According to evGW0@r2SCAN, Sn₂HfF₈ in C2/m ((001) biaxial strain, ε = -1.5%) has a calculated energy band gap of 6.68 eV.

According to DFT-PBEsol, TiMnO3 in R3c (at 2.5 GPa) has a calculated energy band gap of 0.74 eV.

According to r2SCAN+rVV10, PbSrPBr in R3m (+1.5% uniaxial strain along [1-100], other dimensions held) has a calculated energy band gap of 1.64 eV.

According to DFT-PBEsol, Lu₂Co₂O₃Se₂ in I4/mmm (remark: not the ground state) has a calculated energy band gap of 0.00 eV.

According to DFT-r2SCAN, Sc6AlN7 in I4/mmm has a calculated energy band gap of 0.38 eV.

According to DFT (LDA), In₂GaAlSb₂As₂ in Cm (ε_[001] = -1.6%, uniaxial) has a calculated energy band gap of 0.00 eV.

According to SCAN, Y₂S₂Se in Immm has a calculated energy band gap of 2.30 eV.

According to DFT-HSE06, BaMg₂P₂O₈ in P3̄ ((0001) biaxial strain, ε = -3%) has a calculated energy band gap of 6.80 eV.

At the r2SCAN+D3(BJ) level, xenon in P6₃/mmc (under an applied pressure of 4.5 GPa) shows a calculated energy band gap of 7.26 eV. Experiment gives Xe (solid) a band gap of 9.3 eV (solid, at zero pressure).

At the r2SCANh level, C9H5N in P-1 (+1.5% biaxial strain in the (001) plane) shows a calculated energy band gap of 3.66 eV.

According to HISS, Ti4MoGeSi2 in Imm2 (-2.4% biaxial strain in the (001) plane) has a calculated energy band gap of 0.00 eV.

At the DFT-r2SCAN level, CaRhF₆ in R3̄m shows a calculated energy band gap of 0.00 eV.

According to HISS, Ca₂NiN₂ in C2/m (remark: doubtful) has a calculated energy band gap of 0.88 eV.

At the DFT-PBEsol level, Ni4Al3 in I4/mmm shows a calculated energy band gap of 0.00 eV.

According to HSE03, Co₃Pd₂Ge₃ in P3m1 (keeping the Co₃Pd₂Ni₃ lattice) has a calculated energy band gap of 0.00 eV.

At the revPBE0 level, Zn6Hg2S6TeSe in Imm2 shows a calculated energy band gap of 2.40 eV.